First-principles data

According to DFT (r2SCAN), HfSnPt2S8 (No. 10) (+2% biaxial strain in the (001) plane) has a N(E) within ~0.4 eV of E_F of 0.180 states/eV per atom.
At the MS-B86bl level, MnNi2As (No. 123) (-0.8% biaxial strain in the (001) plane) shows a N(E) within ~0.4 eV of E_F of 0.517 states/eV per atom, a spin polarization near E_F of -6.14 % and a max. atomic spin moment m_s of 3.260 Bohr magnetons.
According to HSEsol, La3Ni2N6 (I4/mmm) (on the lattice of La3Ni2O6) has a N(E) within ~0.4 eV of E_F of 0.675 states/eV per atom.
At the DFT (r2SCAN) level, ordered ZrSiTe0.5Se0.25S0.25 (No. 44) shows a N(E) within ~0.4 eV of E_F of 0.157 states/eV per atom.
At the rev-vdW-DF2 level, ZrSeTe (No. 156) shows a N(E) within ~0.4 eV of E_F of 0.260 states/eV per atom and a total energy with respect to the P21/m-ordered phase of -9.111 meV per atom.
At the rev-vdW-DF2 level, 4Hb-TaS2 (+3% uniaxial strain along [1-100]) shows a N(E) within ~0.4 eV of E_F of 0.539 states/eV per atom, a strain energy per atom of 8.777 meV per atom and a uniaxial normal stress (compression negative) of 4.845 GPa.
At the DFT (PBEsol) level, Sc2Ti2Ni7Pd5 (No. 121) (+1.5% biaxial strain in the (001) plane) shows a N(E) within ~0.4 eV of E_F of 0.772 states/eV per atom, a strain energy per atom of 4.103 meV per atom and an average in-plane stress (tensile positive) of 3.412 GPa.
At the r2SCAN+SOC level, ordered IrRh2Al1.5Ga1.5 (No. 47) (+0.8% uniaxial strain along [100]) (remark: doubtful: the average over energy may be far from the value at the Fermi level itself, and can even change the other way) shows a N(E) within ~0.4 eV of E_F of 0.337 states/eV per atom.
At the hybrid DFT (HSE06) level, Ni12AlP3 (No. 123) (at 12 GPa) shows a N(E) within ~0.4 eV of E_F of 0.373 states/eV per atom.
At the HSEsol level, BaSrCdLaTe4 (No. 74) (Imma order with 100% unlike pairs) shows a N(E) within ~0.4 eV of E_F of 0.477 states/eV per atom.
At the r2SCAN-L level, Pd2Ni (No. 62) (no spin) shows a N(E) within ~0.4 eV of E_F of 2.019 states/eV per atom.
According to DFT-LDA, Sn2CuTe2F2 (No. 115) (remark: doubtful) has a N(E) within ~0.4 eV of E_F of 0.392 states/eV per atom.
According to DFT (PBEsol), Ti4Cr3C2N5 (No. 160) (on the lattice of Hf4Cr3C2N5) has a N(E) within ~0.4 eV of E_F of 0.552 states/eV per atom, a spin polarization near E_F of 23.38 % and a max. atomic spin moment m_s of 2.411 Bohr magnetons.
According to DFT (r2SCAN), Y2C3 (No. 220) (at 8 GPa) has a N(E) within ~0.4 eV of E_F of 0.333 states/eV per atom.
At the DFT (PBEsol) level, Hf4Pt2In5 (No. 10) (-2.25% biaxial strain in the (001) plane) shows a N(E) within ~0.4 eV of E_F of 0.549 states/eV per atom, a strain energy per atom of 8.762 meV per atom and an average in-plane stress (tensile positive) of -3.213 GPa.
At the DFT (r2SCAN) level, Ge3Bi2Te6 (No. 160) (at 2 GPa) shows a N(E) within ~0.4 eV of E_F of 0.263 states/eV per atom.
At the DFT (PBEsol) level, TaNi7 (No. 12) (spins alternating (010) planes) shows a N(E) within ~0.4 eV of E_F of 1.426 states/eV per atom, a max. atomic spin moment m_s of 0.000 Bohr magnetons and a relative energy E_rel (FM-initialized state taken as zero) of -0.05 meV per Ni atom.
According to DFT (r2SCAN), WMoRuCo5 (C2) has a N(E) within ~0.4 eV of E_F of 0.834 states/eV per atom and a total energy with respect to the Amm2-ordered phase of -0.235 meV per atom.
At the hybrid DFT (HSE06) level, Cu4IrNiAl6 (P4mm) (on the lattice of Ru4IrNiAl6) shows a N(E) within ~0.4 eV of E_F of 0.219 states/eV per atom.
According to DFT (PBEsol), ordered Sc4Pt2CuZn0.5Cd0.5 (No. 10) has a N(E) within ~0.4 eV of E_F of 0.661 states/eV per atom.
At the AM05 level, CMn2 (No. 12) (spins up-down-up-down) shows a N(E) within ~0.4 eV of E_F of 1.173 states/eV per atom and a max. atomic spin moment m_s of 1.378 Bohr magnetons.
According to r2SCAN+D3(BJ), Pt3TiTeSe7 (Cm) (+1.6% biaxial strain in the (001) plane, other dimensions held) has a N(E) within ~0.4 eV of E_F of 0.174 states/eV per atom, a strain energy per atom of 3.163 meV per atom and an average in-plane stress (tensile positive) of 1.461 GPa.
At the BEEF-vdW level, Y8C2BiAs3 (Amm2) (on the lattice of Y8C2BiSb3) shows a N(E) within ~0.4 eV of E_F of 0.753 states/eV per atom.
At the DFT (PBEsol) level, Ta2CrPd9 (P4/mmm) shows a N(E) within ~0.4 eV of E_F of 0.555 states/eV per atom, a spin polarization near E_F of 49.51 % and a max. atomic spin moment m_s of 3.474 Bohr magnetons.